DFT results

Within CCSD(T)//ωB97X-D3(BJ), the gas-phase dissociative ionization e⁻ + SiMe3Et → SiMe3 + C2H5⁺ + 2 e⁻ (remark: not checked against measurements) is found to have a thermodynamic energy threshold E_thr at 0 K of 11.87 eV.

Within B2GP-PLYP-D3(BJ)//ωB97X-D3(BJ), the gas-phase ion-pair formation e⁻ + HiPr-fmd → iPr-fmd⁺ (rearranged) + H⁻ + e⁻ (parent molecule: N,N'-diisopropylformamidine) (remark: not checked against measurements) is found to have a thermodynamic energy threshold E_thr at 0 K of 9.10 eV.